Simulation summary

Within HSE06, the Ga–C complex (Ga_Si–C_O) in quartz (silicon(IV) oxide) (space group #154) (charge -1, spin 1, about C1 symmetry, nucleus: O with 2 Si at 1.60 to 1.63 Å, 2.79 Å from the atom with the most spin) is found to have a p-orbital spin population in the atom's PAW sphere of 0.017 electrons.